[RPBE//r2SCAN+rVV10] initially bare rutile SnO2(110) surface at HF coverage of 2.3 nm⁻², 1.29 nm^2 surface supercell (remark: sensitive to the slab's thickness): vacuum-level shift ΔE_vac from the unmodified surface, with the slab-interior potential as reference = 0.17 eV
[HSE06//r2SCAN+rVV10] HF-modified α-Al2O3(1-102) (0.8 molecules/nm² adsorbed on the bare surface), 1.22 nm^2 surface supercell: vacuum-level shift ΔE_vac from the unmodified surface, with the slab-interior potential as reference = 0.30 eV
[RPBE//r2SCAN+rVV10] S-adsorbed Si(100) (θ = 0.8 S/nm², clean starting surface: p(2×2), buckled dimers), 1.18 nm^2 surface supercell (remark: r2SCAN+rVV10 missed its lab check on level shifts): vacuum-level shift ΔE_vac from the unmodified surface, with the slab-interior potential as reference = 0.06 eV
[r2SCAN+rVV10] S-covered 4H-SiC(11-20) (bare starting surface, 14.9 S nm⁻²), 1.07 nm^2 surface supercell (remark: a rebuilt layer, which a real surface needn't reach; this method missed its lab check on level shifts): vacuum-level shift ΔE_vac from the unmodified surface, with the slab-interior potential as reference = 0.43 eV
[HSE06//r2SCAN+rVV10] initially bare a-InGaZnO4 with 3.4 HF adsorbed per nm², 1.16 nm^2 surface supercell (remark: a rebuilt layer, which a real surface needn't reach; one patch of a glass that a learned potential made): vacuum-level shift ΔE_vac from the unmodified surface, with the slab-interior potential as reference = -0.12 eV
[rev-vdW-DF2//r2SCAN+rVV10] initially bare rutile GeO2(110), after adsorbing 1.9 HF per nm², 1.07 nm² cell (remark: sensitive to the slab's thickness): vacuum-level shift ΔE_vac from the unmodified surface, with the slab-interior potential as reference = -0.21 eV
[HSE06//r2SCAN+rVV10] initially clean m-ZrO2(001) with 0.9 HBr/nm² adsorbed (rearranged structure), 1.07 nm^2 surface supercell: vacuum-level shift ΔE_vac from the unmodified surface, with the slab-interior potential as reference = -0.24 eV
[r2SCAN+rVV10] diamond(111), with one H on each top C atom, after adsorbing 2.3 H per nm², 0.88 nm^2 surface supercell (remark: a rebuilt layer, which a real surface needn't reach; this method missed its lab check on level shifts): vacuum-level shift ΔE_vac from the unmodified surface, with the slab-interior potential as reference = -0.09 eV